SrPbZrVO$_{6}$ (F$\bar{4}$3m, cubic)
functional: LDA
remark: doubtful: it includes the strain energy of another functional's geometry
energy of formation: -2.96 eV per atom

Pb$_{2}$CdHgSe$_{4}$ (I$\bar{4}$2m, tetragonal)
functional: HSE06
energy of formation: -0.42 eV per atom

WAlO$_{4}$ (P2$_{1}$/c, monoclinic)
functional: vdW-DF2
remark: doubtful: it includes the strain energy of another functional's geometry
energy of formation: -2.71 eV per atom

SrMg$_{2}$V$_{2}$O$_{8}$ (R3m, rhombohedral)
functional: RPA@r2SCAN
energy of formation: -2.62 eV per atom

NbAg$_{2}$ (P6/mmm, hexagonal)
functional: TPSS
energy of formation: 0.22 eV per atom

MnFeCo$_{2}$Pb$_{2}$ (Pmc2$_{1}$, orthorhombic)
functional: r²SCAN
remark: doubtful: it includes the strain energy of another functional's geometry
energy of formation: 0.38 eV per atom

CeCuPO (R$\bar{3}$m, rhombohedral)
functional: GGA-PBEsol
energy of formation: -1.84 eV per atom

MoCoGe (Pnma, orthorhombic)
functional: SevenNet-l3i5 (machine-learned potential)
energy of formation: -0.25 eV per atom

Mg$_{2}$Sc$_{2}$Ti (I4/mmm, tetragonal)
functional: revTPSS
remark: doubtful: it includes the strain energy of another functional's geometry
energy of formation: -0.01 eV per atom

Mn$_{3}$Cd$_{11}$ (C2/m, monoclinic)
functional: GGA-PBEsol
energy of formation: 0.20 eV per atom

AgSnGe$_{2}$Te$_{4}$ (P2/m, monoclinic)
functional: HSE06
remark: doubtful: it includes the strain energy of another functional's geometry
energy of formation: -0.09 eV per atom

Zr$_{2}$GeSiO$_{8}$ (I$\bar{4}$, tetragonal)
functional: r²SCAN
energy of formation: -3.12 eV per atom

HfZn$_{3}$AlGa$_{2}$ (P1, triclinic)
functional: vdW-DF
remark: doubtful: it includes the strain energy of another functional's geometry
energy of formation: -0.15 eV per atom

LaRhNiSnSb (P4/nmm)
functional: PET-OMat-S (machine-learned potential)
energy of formation: -0.76 eV per atom

Ca2YSbO6 (Fm-3m)
functional: SCAN+rVV10
energy of formation: -2.87 eV per atom

ScZr$_{2}$As (Cmcm, orthorhombic)
functional: OFR2
energy of formation: -0.76 eV per atom

Zr$_{2}$Co$_{2}$Sn (P4/mbm, tetragonal)
functional: GGA-PBEsol
energy of formation: -0.49 eV per atom

Ba$_{4}$GaTaO$_{8}$ (Cmmm, orthorhombic)
functional: GGA-PBEsol
energy of formation: -2.85 eV per atom

CsNaBi$_{3}$ (Fmmm, orthorhombic)
functional: r²SCAN
energy of formation: -0.29 eV per atom

MgNbPt2 (P4/mmm)
functional: RPA@r2SCAN
energy of formation: -0.78 eV per atom

zinc metatitanate (R$\bar{3}$, rhombohedral), R$\bar{3}$ ordering, 38% unlike pairs
functional: MACE-MPA-0 (machine-learned potential)
energy of formation: -2.51 eV per atom

Rh2O3(II)-type gallium sesquioxide
functional: r²SCAN
energy of formation: -2.04 eV per atom
experiment: Ga2O3 (C2/m): formation enthalpy = -259.9 kcal/mol (298 K)

MoSn2 (Fddd)
functional: HSE06
energy of formation: 0.01 eV per atom

μ-phase Ta$_{7}$Fe$_{6}$
functional: r²SCAN
remark: doubtful: it includes the strain energy of another functional's geometry
energy of formation: -0.04 eV per atom

Ag$_{2}$ZnSiSSe$_{3}$ (Cm, monoclinic), Cm ordering, 50% unlike pairs
functional: GGA-PBEsol
energy of formation: -0.37 eV per atom

RuNb$_{3}$ (P2$_{1}$/m, monoclinic)
functional: r2SCAN+rVV10
remark: doubtful: it includes the strain energy of another functional's geometry
energy of formation: -0.15 eV per atom

Pb$_{3}$CdSe$_{4}$ (I4/mmm, tetragonal)
functional: vdW-DF-cx
remark: doubtful: it includes the strain energy of another functional's geometry
energy of formation: -0.57 eV per atom

Al$_{2}$SnTe (I$\bar{4}$2d, tetragonal)
functional: GGA-PBEsol
energy of formation: -0.06 eV per atom

Mo$_{2}$Cr$_{2}$C$_{3}$ (C2/m, monoclinic)
functional: GGA-PBEsol
energy of formation: -0.10 eV per atom

Fe$_{5}$Pt$_{4}$ (I4/mmm, tetragonal), FM ordering
functional: GGA-PBEsol
energy of formation: -0.12 eV per atom

CrAlF$_{6}$ (Fm$\bar{3}$m, cubic)
functional: r²SCAN
energy of formation: -3.46 eV per atom

PdAu (Fd$\bar{3}$m, cubic)
functional: MACE-MPA-0 (machine-learned potential)
energy of formation: -0.06 eV per atom